Calculated properties

According to HSE06@PBE, a (0001) film of Rh2S3 (about 8 Å thick, with Ir for the outermost Rh) has an ionization potential of 5.73 eV. In the lab, KCl (Fm-3m) shows an ionisation energy of 8.72 eV (photoelectric threshold). At the DFT-r2SCAN level, a (110)-oriented KCl surface (11.0 Å thin film) shows an ionization potential of 6.05 eV. When SnO (P4/nmm) is measured, the ionisation energy is 4.65 eV (film, p-type, measured in air, photoelectron spectroscopy in air). At the vdW-DF-cx level, a two-dimensional (2D) nanosheet of alpha-SnO (P4/nmm) (3L) shows an ionization potential of 4.17 eV. According to HSE06@PBE, a sheet of Sb2S3 (Pnma) (1 layer) has an ionization potential of 5.73 eV. When ZnS (phase not stated) is measured, the ionisation energy is 7.5 eV (photothreshold). According to DFT-PBEsol, a (10-10)-oriented 6H-ZnS surface (7.6 Å thin film) has an ionization potential of 5.12 eV. According to DFT-PBEsol, a thin film exposing the (010) face of CaF2 (approx. thickness 7 Å, Cl instead of the outermost F) has an ionization potential of 8.03 eV. According to PBE0, a (11-20)-oriented YScInN3 surface (P3m1) (10.0 Å thin film) has an ionization potential of 4.50 eV. At the PBEsol0 level, a two-dimensional (2D) nanosheet of Bi2InSbS2Te4 (remark: doubtful) shows an ionization potential of 6.00 eV.